Simulation summary

low-density amorphous InGaZnO₄ (5.53 g/cm³), Ga atom (bonded to 4 O; 3.61 Å from the defect) at an O vacancy holding one H (charge -1; as H on metal; the missing O was bonded to 1 In, 2 Ga and 1 Zn; nearest metals Ga at 1.8 Å, In at 2.5 Å, Ga at 2.5 Å, Zn at 2.7 Å and Zn at 2.9 Å); HSE06 on r²SCAN geometries (remark: such values missed their lab check; a learned potential made the glass; it may ionize in a larger cell; metals trap two of the electrons, and in HSE06 such forms are almost never as stable as charge +1; includes a lasting rearrangement of the glass); quadrupole coupling C_Q of ⁷¹Ga: -14.2 MHz